Computed values

Compound, System, Method, Remark, Harmonic frequency [cm⁻¹]
α-cristobalite SiO2(101) with 4.9 single silanols per nm², "band of the bend of OH bonded to Si (mixed with the Si-O stretch of OH bonded to Si; motion of the slab's own bonds; the lower in wavenumber of 2 such; one mode per cell) at the reacting site after the step O-Ru(C5H5)* + H2O → O-Ru(OH)* + CpH (earlier: RuCp2 binds at O-H and loses Cp as CpH), 1.6 nm² cell", rev-vdW-DF2, such values missed their lab check in r2SCAN+rVV10; the product may have lower forms, 867
(-111) facet of monoclinic HfO2 hydroxylated to 2.3 terminal and 2.3 bridging OH sites per nm², "band of the Hf-O stretch of OH bonded to Ga and Hf (mixed with the Ga-O stretch of OH bonded to Ga and Hf; one mode per cell) at the reacting site after the step O-H* + GaEt3 → O-GaEt2* + C2H6, 1.3 nm² surface cell", PBEsol, "such values missed their lab check in r2SCAN+rVV10; the product may have lower forms; less sure, as it couples to atoms that were held", 376
β-Si3N4(0001) with 6.0 NH2 and 6.0 NH per nm², "band of the twist of NH2 bonded to Hf and Si (the highest in wavenumber of 3 such; one mode per cell) at the reacting site after the step N-H* + HfBr4 → N-HfBr3* + HBr, 1.5 nm² cell", PBEsol, such values missed their lab check in r2SCAN+rVV10; the product may have lower forms, 925
bare Ru(0001), "loss peak (mostly the symmetric stretch of H bonded to Ru and Si) in the infrared difference spectrum (after less before, reacting groups only, field normal to the surface, 20 cm-1 line width) of the step SiH2Cl* → SiH2* + Cl* (earlier: SiH2Cl2 dissociates at its bond to Cl), 1.0 nm² cell", r²SCAN+rVV10, "such values missed their lab check in r2SCAN+rVV10; two H had left the Si atom beforehand, which the equation doesn't show; the product may have lower forms", 1843